## FeSiSr (P4/nmm, No. 129)
r²SCAN+rVV10 results
net magnetic moment: 0.00 μB per atom

## TiP2Se6 (Fdd2)
DFT-HSE06 results
calculated least direct gap: 1.95 eV
calculated band gap with spin-orbit coupling: 1.91 eV

## Ba2Bi3CaPd4 (P-4m2, No. 115)
r²SCAN+rVV10 results
mean Bader basin volume (Ba): 27.7 Å³
mean Bader basin volume (Ca): 14.7 Å³
mean Bader basin volume (Pd): 25.4 Å³
mean Bader basin volume (Bi): 30.0 Å³

## Fe3Co2Pt3 (Immm)
DFT-r2SCAN results
states at the Fermi level per eV per atom of its element (Fe 3d): 0.68
states at the Fermi level per eV per atom of its element (Co 3d): 0.85
states at the Fermi level per eV per atom of its element (Pt 5d): 0.25

## HgPd6V (P4/mmm, No. 123)
DFT-r2SCAN results
plasma frequency: 3.25 eV
rms Fermi velocity: 3.06 ×10⁵ m/s
resistivity times mean free path: 16.5 ×10⁻¹⁶ Ω m²
lowest plasma frequency: 2.33 eV
highest plasma frequency: 3.63 eV
resistivity times mean free path along best axis: 14.1 ×10⁻¹⁶ Ω m²

## LaRh6Sb4 (P-6m2, No. 187)
DFT-r2SCAN results
unscreened plasma energy of free electrons: 2.65 eV
least unscreened plasma energy over polarisations: 2.54 eV
lowest plasmon: 17.15 eV
sunlight absorbed by an opaque piece: 49 %
daylight through a 10 nm film: 22 %
width of hyperbolic range: 0.00 eV

## Cu3MgZr2 (P-3m1, No. 164)
DFT-r2SCAN results
mean Bader basin volume (Mg): 5.8 Å³
mean Bader basin volume (Zr): 15.6 Å³
mean Bader basin volume (Cu): 20.7 Å³

## SrCl6F2 (P-1)
r²SCAN+rVV10 results
electron mass within layers: 0.34 m_e
electron density of states mass: 3.2 m_e
effective density of conduction states at 300 K: 1.4e+20 per cm³
distance to the next conduction band: 1.14 eV
hole mass: 0.88 m_e
hole mass within layers: 0.59 m_e

## F5RbSbTl (Cmcm, No. 63)
DFT-r2SCAN results
electron mass (along b): 0.61 m_e
electron mass (along a): 0.95 m_e
electron mass (along c): 1.6 m_e

## γ-gallium selenide (R3m, No. 160)
r²SCAN+rVV10 results
bulk over shear modulus: 1.57
longitudinal sound speed: 3.42 km/s
transverse sound speed: 2.01 km/s
mean sound speed: 2.23 km/s
Debye temperature: 228 K
minimum lattice thermal conductivity: 0.49 W/(m K)
expt.: GaSe (hexagonal, P63/mmc): Debye temperature = 190 K (at 0 K)

## BaAuCmSe3 (Cmcm, No. 63)
r²SCAN+rVV10 results
mean Bader basin volume (Ba): 26.6 Å³
mean Bader basin volume (Au): 23.5 Å³
mean Bader basin volume (Cm): 19.9 Å³
mean Bader basin volume (Se): 30.7 Å³

## Zr5Nb2 (I4/mmm)
DFT-r2SCAN results
permittivity at 633 nm (ε1): -6.2
permittivity at 633 nm (ε2): 16

## Cl6KNaTh (P-31c, No. 163)
r²SCAN+rVV10 results
mean Bader basin volume (K): 21.8 Å³
mean Bader basin volume (Na): 9.1 Å³
mean Bader basin volume (Th): 20.1 Å³
mean Bader basin volume (Cl): 37.3 Å³

## Ba2CeBe2As4 (C2/m)
r²SCAN+rVV10 results
mean Bader basin volume (Ba): 27.8 Å³
mean Bader basin volume (Ce): 19.8 Å³
mean Bader basin volume (Be): 3.3 Å³
mean Bader basin volume (As): 34.9 Å³

## AmCs3F7 (Cm, No. 8)
DFT-HSE06 results
calculated least direct gap: 3.55 eV

## AgP15 (P-1, No. 2)
r²SCAN+rVV10 results
mean electron effective mass: 0.90 electron masses

## As4SiZn3 (Pmn21, No. 31)
DFT-r2SCAN results
resistivity times mean free path along worst axis: 28.5 ×10⁻¹⁶ Ω m²

## CuHo3S7Sn (P63, No. 173)
DFT-r2SCAN results
shear modulus: 31.5 GPa
Young's modulus: 81.6 GPa
Poisson ratio: 0.30
density: 5.92 g/cm³
hydrostatic bulk modulus: 65.9 GPa
universal anisotropy index: 0.21
expt.: density = 6.01 g/cm³ (hexagonal, calculated from X-ray cell)

## FeSbTe (Pmn21)
DFT-r2SCAN results
field gradient Vzz (Fe): -8.25 ×10²¹ V/m²
field gradient's asymmetry (Fe): 0.60
field gradient Vzz (Sb): 27.9 ×10²¹ V/m²
field gradient's asymmetry (Sb): 0.71
quadrupole coupling size (Sb): 367 MHz
highest NQR line (Sb): 102 MHz

## K4LiO6Re (C2/m, No. 12)
DFT-r2SCAN results
energy above hull: 54 meV/atom
cohesive energy: 4.33 eV/atom
density: 4.10 g/cm³
formation energy with spin-orbit coupling: -1.857 eV/atom

## La2PdSn3 (Cm, No. 8)
DFT-r2SCAN results
unscreened plasma energy of free electrons: 1.93 eV
least unscreened plasma energy over polarisations: 1.75 eV
lowest plasmon: 12.74 eV
plasmonic quality −ε1/ε2 at 633 nm: 0.09
sunlight absorbed by an opaque piece: 43 %
daylight through a 10 nm film: 25 %

## AgGe2Sr (Pnma, No. 62)
DFT-r2SCAN results
nearest neighbours (Ge–Ge): 2.50 Å
nearest neighbours (Ag–Ge): 2.68 Å
nearest neighbours (Sr–Ge): 3.24 Å

## CdCl2F2Tl2 (I4/mmm, No. 139)
r²SCAN + spin-orbit coupling results
valence spin splitting: 0.00 meV
valence spin splitting coefficient α: 0.00 eV Å
conduction spin splitting: 0.00 meV
conduction spin splitting coefficient α: 0.00 eV Å

## Ba6C13Ca6MgO39 (R3, No. 146)
DFT-r2SCAN results
field gradient Vzz (Mg): 0.57 ×10²¹ V/m²
field gradient's asymmetry (Mg): 0.00
quadrupole coupling size (Mg): 2.72 MHz
highest NQR line (Mg): 0.817 MHz